tetragonal barium aluminum zirconium oxide BaAl2ZrO6 (P4/mmm, no. 123), at 5 GPa by DFT-r2SCAN => volume 10.2 Å³/atom
Pd7Cd (Fm-3m), +1.2% biaxial strain in the (110) plane by DFT-PBEsol => volume 15.2 Å³/atom
cubic intermetallic La2AgGa (Fm-3m, no. 225) by PET-OMAD-S (machine-learned potential) => volume 26.1 Å³/atom
trigonal calcium lead sulfide CaPb2S3 (P-3m1, no. 164) by HISS => volume 25.4 Å³/atom